{"formula": "P42/nmc tetragonal Hf₀.₅Zr₀.₅O₂, Cd on 3.12% of cation sites, compensating O vacancies on 1.56% of O sites", "case": "zero stress, one Zr₁₆Hf₁₅CdO₆₃ special quasirandom structure (SQS)", "xc": "DFT-r2SCAN", "remark": "not checked against measurements", "one third of the trace of the optical dielectric tensor": 4.88}
{"formula": "reaction SiHOC(CH3)(CHC(CH3)(O))* → SiOC(CH3)(CHC(CH3)(O))* + H* on MnP-type RhSi(011)", "xc": "non-spin-polarized r2SCAN+rVV10//rev-vdW-DF2", "remark": "the same calculation in rev-vdW-DF2 missed its lab check; these minima needn't be the lowest", "forward barrier height from the neighboring reactant-side minimum to the saddle point [eV]": 0.145, "barrier of the reverse reaction from the nearest minimum on the product side of the transition state [eV]": 0.018}